| Crystal | Space group | Case | Theory | Result |
|---|---|---|---|---|
| tantalum niobium nitride Ta5NbN6 | Imm2, #44 | - | LAK | density of states within about 0.4 eV of the Fermi level 0.103 states/eV per atom |
| hafnium tantalum vanadium carbide Hf2Ta3VC6 | P-3m1, #164 | - | MS1 | density of states within about 0.4 eV of the Fermi level 0.308 states/eV per atom |
| ScZrRuPt | I-4m2 | - | LDA | density of states within about 0.4 eV of the Fermi level 0.709 states/eV per atom |
| Co-Pt-Al compound CoPt3Al4 | R3, #146 | - | r2SCAN | density of states within about 0.4 eV of the Fermi level 0.512 states/eV per atom; highest zone-centre vibration of the computed cell 372.1 cm⁻¹; energy of mixing from PtAl and CoAl in the P213 structure 31.54 meV/atom |
| tantalum titanium vanadium nitride Ta3TiV2N6 | P-6, #174 | - | SCAN+rVV10 | density of states within about 0.4 eV of the Fermi level 0.167 states/eV per atom |
| Zr6Ta3Ir2Rh | Cmmm | +2.25% biaxial strain in the (100) plane | SG4 | density of states within about 0.4 eV of the Fermi level 0.896 states/eV per atom; energy relative to the unstrained cell 13.18 meV/atom; mean in-plane stress, positive in tension 4.968 GPa |
| Ti2CB | P-3m1 | - | WC | density of states within about 0.4 eV of the Fermi level 0.378 states/eV per atom |
| Co3NiCu8 | P-3m1 | - | BEEF-vdW | density of states within about 0.4 eV of the Fermi level 0.789 states/eV per atom; spin polarisation near the Fermi level -54.35 %; largest spin moment on one atom 1.641 μB |
| ordered In0.5Al0.5Te | C2/m, #12 | - | r2SCAN | density of states within about 0.4 eV of the Fermi level 0.203 states/eV per atom; highest zone-centre vibration of the computed cell 260.6 cm⁻¹ |
| Cu1 P1 S1 | Pnma, #62 | - | rSCAN | density of states within about 0.4 eV of the Fermi level 0.078 states/eV per atom |
| Au4 Bi1 In2 Sb2 Sn3 | I-42m, #121 | - | r2SCAN+SOC | density of states within about 0.4 eV of the Fermi level 0.405 states/eV per atom |
| Nb-Pt-Al compound NbPtAl2 | Cmmm, #65 | - | SOGGA | density of states within about 0.4 eV of the Fermi level 0.454 states/eV per atom |